Simulation summary

At the r2SCAN level, an O atom (bonded to 4 In; 3.12 Å from the defect) at an O vacancy with one H 3.2 Å away (charge -1; as H on metal; the missing O was bonded to 1 In and 2 Ga; the metals nearest to the vacant site are In at 1.7 Å, Ga at 1.7 Å, Ga at 2.2 Å, Ga at 2.6 Å and Ga at 3.5 Å) in In-Ga-O in the amorphous phase (In:Ga at. ratio 1:1) (remark: such values missed their lab check; a learned potential made the glass; metals trap two of the electrons, and in HSE06 such forms are almost never as stable as charge +1; includes a lasting rearrangement of the glass; the sign means little, as η is near 1) shows a C_Q (e²qQ/h) of ¹⁷O of 1.12 MHz and a η_Q of 0.97.
At the LAK on r2SCAN geometries level, an O atom (bonded to 2 In and 1 Ga; 1.83 Å from the defect) at interstitial H (charge -1; as a hydroxyl; nearest metals In at 2.4 Å, Zn at 2.4 Å, In at 2.5 Å, Ga at 2.6 Å and In at 3.1 Å) in amorphous In-Ga-Zn-O (In:Ga:Zn = 3:2:1) (remark: such values missed their lab check; a learned potential made the glass; metals trap two of the electrons, and in HSE06 such forms are almost never as stable as charge +1) shows a C_Q (e²qQ/h) of ¹⁷O of 4.71 MHz.
At the LAK on r2SCAN geometries level, an O atom (bonded to 2 In and 2 Zn; 2.76 Å from the defect) at an O vacancy with two H 4.3 Å away (charge 0; as two H on metals; the missing O was bonded to 4 In; the metals nearest to the vacant site are In at 2.2 Å, In at 2.7 Å, In at 2.7 Å, In at 2.9 Å and Zn at 3.0 Å) in In-Zn-O in the amorphous phase (In:Zn at. ratio 1:2) (remark: such values missed their lab check; a learned potential made the glass; includes a lasting rearrangement of the glass) shows a C_Q (e²qQ/h) of ¹⁷O of 1.65 MHz.
According to LAK on r2SCAN geometries, an O atom (bonded to 2 Ga and 1 Zn; 3.66 Å from the defect) at an O vacancy with one H 3.1 Å away (charge -1; as H on metal; the missing O was bonded to 2 Ga and 1 Zn; the metals nearest to the vacant site are In at 1.8 Å, Zn at 2.1 Å, Ga at 2.7 Å, In at 3.0 Å and Ga at 3.1 Å) in amorphous In-Ga-Zn oxide (In:Ga:Zn = 1:1:2) (remark: such values missed their lab check; a learned potential made the glass; it may ionize in a larger cell; metals trap two of the electrons, and in HSE06 such forms are almost never as stable as charge +1) has a C_Q (e²qQ/h) of ¹⁷O of 4.60 MHz.
According to r2SCAN, an O atom (bonded to 3 In and 1 Zn at 1.93 to 2.39 Å) in In-Zn-O in the amorphous phase (In:Zn at. ratio 2:1) (defect-free, melt-quenched sample 5) (remark: such values missed their lab check; a learned potential made the glass) has a C_Q (e²qQ/h) of ¹⁷O of 2.65 MHz and a η_Q of 0.54.
At the HSE06 on r2SCAN geometries level, an O atom (bonded to 4 In; 3.56 Å from the defect) at an O vacancy holding two H (charge +2; as one H on metal and a hydroxyl; the missing O was bonded to 3 In; nearest metals In at 2.0 Å, In at 2.3 Å, In at 2.7 Å, Zn at 2.8 Å and In at 3.5 Å) in In-Zn-O in the amorphous phase (In:Zn at. ratio 5:1) (remark: such values missed their lab check; a learned potential made the glass) shows a C_Q (e²qQ/h) of ¹⁷O of 2.34 MHz.
At the r2SCAN level, an O atom (bonded to 2 Ga and 1 Zn at 1.84 to 2.08 Å) in Ga-Zn-O in the amorphous phase (Ga:Zn at. ratio 5:1) (defect-free, melt-quenched sample 5) (remark: such values missed their lab check; a learned potential made the glass) shows a C_Q (e²qQ/h) of ¹⁷O of 5.53 MHz and a η_Q of 0.46.
At the r2SCAN level, an O atom (bonded to 2 In and 2 Zn; 3.73 Å from the defect) at interstitial H (charge +1; as a hydroxyl; nearest metals Zn at 2.5 Å, In at 2.7 Å, Zn at 3.0 Å, Zn at 3.1 Å and Ga at 3.4 Å) in amorphous InGaZnO4 of low density (5.24 g/cm³) (remark: such values missed their lab check; a learned potential made the glass; includes a lasting rearrangement of the glass) shows a C_Q (e²qQ/h) of ¹⁷O of 2.04 MHz and a η_Q of 0.38.
At the r2SCAN level, an O atom (bonded to 2 In and 1 Ga; 3.10 Å from the defect) at an O vacancy holding two H (charge 0; as two H on metals; the missing O was bonded to 2 In and 1 Ga; nearest metals Ga at 1.8 Å, In at 2.1 Å, In at 2.5 Å, Ga at 3.0 Å and Zn at 3.0 Å) in amorphous In-Ga-Zn oxide (In:Ga:Zn = 2:3:1) (remark: such values missed their lab check; a learned potential made the glass) shows a C_Q (e²qQ/h) of ¹⁷O of 5.82 MHz and a η_Q of 0.45.
At the HSE06 on r2SCAN geometries level, an O atom (bonded to 1 In and 3 Zn; 2.85 Å from the defect) at interstitial H (charge -1; as H on metal; nearest metals Zn at 1.6 Å, Zn at 1.7 Å, In at 3.1 Å, In at 3.4 Å and Zn at 3.4 Å) in amorphous In-Ga-Zn-O (In:Ga:Zn = 5:1:6) (remark: such values missed their lab check; a learned potential made the glass; usually not the lowest form at this charge; includes a lasting rearrangement of the glass) shows a C_Q (e²qQ/h) of ¹⁷O of -2.60 MHz.
At the r2SCAN level, an O atom (bonded to 1 Ga and 3 Zn at 1.85 to 2.23 Å) in Ga-Zn-O in the amorphous phase (Ga:Zn at. ratio 1:2) (defect-free, melt-quenched sample 4) (remark: such values missed their lab check; a learned potential made the glass) shows a C_Q (e²qQ/h) of ¹⁷O of -1.94 MHz and a η_Q of 0.41.
According to LAK on r2SCAN geometries, an O atom (bonded to 1 Ga and 2 Zn; 3.57 Å from the defect) at an O vacancy holding one H (charge +1; as H on metal; the missing O was bonded to 1 Ga and 3 Zn; nearest metals Zn at 1.9 Å, Zn at 1.9 Å, Ga at 2.0 Å, Zn at 2.4 Å and Zn at 3.7 Å) in Ga-Zn-O in the amorphous phase (Ga:Zn at. ratio 1:1) (remark: such values missed their lab check; a learned potential made the glass) has a C_Q (e²qQ/h) of ¹⁷O of 5.49 MHz.
According to HSE06 on r2SCAN geometries, an O atom (bonded to 4 Zn; 3.59 Å from the defect) at an O vacancy (charge 0; the missing O was bonded to 2 In and 2 Zn; nearest metals In at 1.5 Å, In at 2.0 Å, Zn at 2.5 Å, Zn at 2.9 Å and Zn at 3.0 Å) in In-Zn-O in the amorphous phase (In:Zn at. ratio 1:3) (remark: such values missed their lab check; a learned potential made the glass; includes a lasting rearrangement of the glass) has a C_Q (e²qQ/h) of ¹⁷O of 2.03 MHz.
According to LAK on r2SCAN geometries, an O atom (bonded to 2 In and 2 Ga; 3.61 Å from the defect) at interstitial H (charge -1; as H on metal; nearest metals In at 1.9 Å, In at 2.0 Å, In at 2.3 Å, Ga at 3.2 Å and In at 3.3 Å) in In-Ga-O in the amorphous phase (In:Ga at. ratio 2:1) (remark: such values missed their lab check; a learned potential made the glass; usually not the lowest form at this charge) has a C_Q (e²qQ/h) of ¹⁷O of 2.84 MHz.
At the HSE06 on r2SCAN geometries level, an O atom (bonded to 4 In at 2.10 to 2.46 Å) in amorphous In-Ga-Zn-O (In:Ga:Zn = 3:1:1) (defect-free, melt-quenched sample 6) (remark: such values missed their lab check; a learned potential made the glass) shows a C_Q (e²qQ/h) of ¹⁷O of 2.87 MHz.
According to LAK on r2SCAN geometries, an O atom (bonded to 3 Ga; 3.81 Å from the defect) at interstitial H (charge -1; as H on metal; nearest metals Zn at 1.7 Å, Ga at 1.7 Å, Ga at 3.2 Å, Ga at 3.3 Å and Ga at 3.4 Å) in amorphous Ga-Zn oxide (Ga:Zn = 2:1) (remark: such values missed their lab check; a learned potential made the glass; usually not the lowest form at this charge; includes a lasting rearrangement of the glass) has a C_Q (e²qQ/h) of ¹⁷O of 6.39 MHz.
At the HSE06 on r2SCAN geometries level, an O atom (bonded to 3 Ga at 1.85 to 2.06 Å) in In-Ga-O in the amorphous phase (In:Ga at. ratio 1:5) (defect-free, melt-quenched sample 6) (remark: such values missed their lab check; a learned potential made the glass) shows a C_Q (e²qQ/h) of ¹⁷O of 5.23 MHz.
According to r2SCAN, an O atom (bonded to 1 In and 2 Ga at 1.82 to 2.33 Å) in amorphous In-Ga oxide (In:Ga = 1:2) (defect-free, quenched sample 8) (remark: such values missed their lab check; a learned potential made the glass) has a C_Q (e²qQ/h) of ¹⁷O of 6.06 MHz and a η_Q of 0.49.
At the r2SCAN level, an O atom (bonded to 5 In at 2.13 to 2.54 Å) in amorphous In2O3 (defect-free, quenched sample 5) (remark: such values missed their lab check; a learned potential made the glass; the sign means little, as η is near 1) shows a C_Q (e²qQ/h) of ¹⁷O of 3.24 MHz and a η_Q of 0.95.
According to HSE06 on r2SCAN geometries, an O atom (bonded to 3 Ga; 2.61 Å from the defect) at an O vacancy holding one H (charge -1; as H on metal; the missing O was bonded to 3 Ga; nearest metals Ga at 1.9 Å, Ga at 2.0 Å, Ga at 2.2 Å, Ga at 3.0 Å and Ga at 3.2 Å) in am-Ga₂O₃ (remark: such values missed their lab check; a learned potential made the glass; metals trap two of the electrons) has a C_Q (e²qQ/h) of ¹⁷O of 5.60 MHz.
At the r2SCAN level, an O atom (bonded to 4 In; 2.72 Å from the defect) at an O vacancy holding one H (charge -1; as H on metal; the missing O was bonded to 4 In; nearest metals In at 2.0 Å, In at 2.3 Å, In at 2.3 Å, In at 2.3 Å and In at 3.6 Å) in In-Ga-O in the amorphous phase (In:Ga at. ratio 3:1) (remark: such values missed their lab check; a learned potential made the glass; it may ionize in a larger cell; metals trap two of the electrons, and in HSE06 such forms are almost never as stable as charge +1; the sign means little, as η is near 1) shows a C_Q (e²qQ/h) of ¹⁷O of -2.25 MHz and a η_Q of 0.94.
According to HSE06 on r2SCAN geometries, an O atom (bonded to 3 In and 1 Zn; 3.33 Å from the defect) at interstitial H (charge -1; as H on metal; nearest metals In at 1.7 Å, Zn at 2.2 Å, Ga at 3.0 Å, In at 3.1 Å and In at 3.5 Å) in amorphous In-Ga-Zn-O (In:Ga:Zn = 10:1:1) (remark: such values missed their lab check; a learned potential made the glass; usually not the lowest form at this charge; includes a lasting rearrangement of the glass) has a C_Q (e²qQ/h) of ¹⁷O of 2.63 MHz.
At the r2SCAN level, an O atom (bonded to 3 In and 1 Zn; 3.55 Å from the defect) at an O vacancy (charge +2; the missing O was bonded to 3 In and 1 Zn; nearest metals Zn at 1.8 Å, In at 2.5 Å, In at 2.7 Å, In at 2.7 Å and Zn at 3.0 Å) in amorphous In-Zn oxide (In:Zn = 1:1) (remark: such values missed their lab check; a learned potential made the glass; includes a lasting rearrangement of the glass) shows a C_Q (e²qQ/h) of ¹⁷O of -2.59 MHz and a η_Q of 0.42.
At the LAK on r2SCAN geometries level, an O atom (bonded to 1 In, 2 Ga and 1 Zn; to 1 In and 2 Ga without the defect; 3.66 Å from the defect) at an O vacancy (charge +2; the missing O was bonded to 2 Ga and 2 Zn; nearest metals Ga at 2.1 Å, Zn at 2.2 Å, Zn at 2.5 Å, Ga at 2.6 Å and Ga at 3.4 Å) in amorphous In-Ga-Zn-O (In:Ga:Zn = 1:2:1) (remark: such values missed their lab check; a learned potential made the glass) shows a C_Q (e²qQ/h) of ¹⁷O of -2.29 MHz.